r²SCAN+rVV10 gives PtZn2Br8 (space group C2/m, #12) a nearest neighbours (Zn–Br) of 2.32 Å and a nearest neighbours (Pt–Br) of 2.49 Å.